DFT (r2SCAN) predicts that the Mn_Al + H_i defect complex in Al (aluminium) (Fm-3m, cubic) (separated by 1.73 Å, 3 host atoms adjacent to both, 3 Al around H, 108-site supercell) has an excess relaxation volume of the pair over the two separated defects combined of -0.4 Å³, a maximum host-atom displacement of 0.09 Å, a partial charge on manganese from Bader analysis of -0.25 e, a d_min(Mn-Al) of 2.71 Å, a displacement of Mn from the ideal lattice site of 0.10 Å and a partial charge on hydrogen from Bader analysis of -1.03 e.
DFT (r2SCAN) predicts that a pair of hydrogen and oxygen interstitials in Cu (copper) (Fm-3m, cubic) (108-atom host supercell, solutes separated by 4.40 Å, no host atom adjacent to both, 6 copper atoms around H and 6 around O) has an excess relaxation volume of the pair over the two separated defects combined of -0.1 Å³, a maximum host-atom displacement of 0.19 Å, a partial charge on hydrogen from Bader analysis of -0.28 e, a d_min(H-Cu) of 1.82 Å, a partial charge on oxygen from Bader analysis of -1.14 e and a d_min(O-Cu) of 1.96 Å.
DFT (r2SCAN) predicts that the interstitial-substitutional N-O pair, with O replacing Ir and displaced from the ideal lattice site, in Ir (iridium) (Fm-3m, cubic) (108-atom host supercell, solutes separated by 2.27 Å, no host atom adjacent to both, 3 iridium atoms around N and 3 around O) has an excess relaxation volume of the pair over the two separated defects combined of -1.9 Å³, a maximum host-atom displacement of 0.18 Å, a partial charge on nitrogen from Bader analysis of -0.71 e, a d_min(N-Ir) of 1.88 Å, a partial charge on oxygen from Bader analysis of -0.78 e and a d_min(O-Ir) of 1.98 Å.
DFT (r2SCAN) predicts that the Ti-H pair (Ti on Al's site and interstitial H) in CuAl2 (I4/mcm) (θ phase structure, 96-site supercell, 3.87 Å apart, sharing 1 host neighbour, H beside 2 Al) has an excess relaxation volume of the pair over the two separated defects combined of -0.2 Å³, a maximum host-atom displacement of 0.31 Å, a partial charge on titanium from Bader analysis of 1.12 e, a d_min(Ti-Cu) of 2.66 Å, a displacement of Ti from the ideal lattice site of 0.16 Å and a partial charge on hydrogen from Bader analysis of -0.90 e.
DFT (r2SCAN) gives the In-Pd pair (In on Ag's site and Pd on Ag's site) in Ag (Fm-3m) (108-site supercell, 5.04 Å apart, on lattice sites 5.03 Å apart, sharing 2 host neighbours) an excess relaxation volume of the pair over the two separated defects combined of 0.4 Å³, a maximum host-atom displacement of 0.04 Å, a partial charge on indium from Bader analysis of 0.47 e, a d_min(In-Ag) of 2.92 Å, a displacement of In from the ideal lattice site of 0.00 Å and a partial charge on palladium from Bader analysis of -0.24 e.